With HSE06 ΔSCF on r2SCAN+rVV10 geometries, we obtain for a surface Hf atom (bonded to 5 O, and to O of the adsorbate; 1.4 Å below the adsorbate-free surface's top heavy atom) beside reacted atomic O (turned into H2NO (with NH2 from the slab, on Hf)) on aminated m-HfO2(001) (3.8 μ-NH2 nm⁻², 3.8 μ-OH nm⁻²) (adsorption density 0.95 nm⁻²) (remark: its lab check passed, but had no case like this; the surface is metastable, as it has a lower form; its calibration, in a metal, may not carry over; other products may be lower; less sure for a transition metal in a compound) a Hf 4f7/2 BE (vs. E_vac of the adsorbate-free surface, one-point calibration to experiment) of 20.65 eV.